[revTPSS] VSeBr in #11, under 2 GPa pressure: magnetic moment per atom = 0.7 Bohr magnetons per atom